Simulation summary

strained cells' stresses (r2SCAN+rVV10) predicts that CdAl4Sb4S (R3m) has a longitudinal modulus, as AMSET was given it of 96 GPa. strained cells' stresses (r2SCAN) gives BiCd2O2(AsO4) (Cmc21) a longitudinal modulus, as AMSET was given it of 104 GPa. strained cells' stresses (r2SCAN+rVV10) gives thallium tantalum selenide (Tl3TaSe4) (I-43m) a longitudinal modulus, as AMSET was given it of 36 GPa. strained cells' stresses (r2SCAN) gives Ga2 S1 Si1 (I-42d) a longitudinal modulus, as AMSET was given it of 124 GPa. strained cells' stresses (r2SCAN+rVV10) predicts that Mg1 Sb2 Sn1 (I-42d) has a longitudinal modulus, as AMSET was given it of 66 GPa. strained cells' stresses (r2SCAN+rVV10) gives Ge1 O1 Se2 Sr1 (P2_12_12_1) a longitudinal modulus, as AMSET was given it of 52 GPa. strained cells' stresses (r2SCAN+rVV10) predicts that Hg3 Mg1 S4 (P-43m) has a longitudinal modulus, as AMSET was given it of 80 GPa. strained cells' stresses (r2SCAN+rVV10) gives Ba1 P2 Si1 (C2/c) a longitudinal modulus, as AMSET was given it of 106 GPa.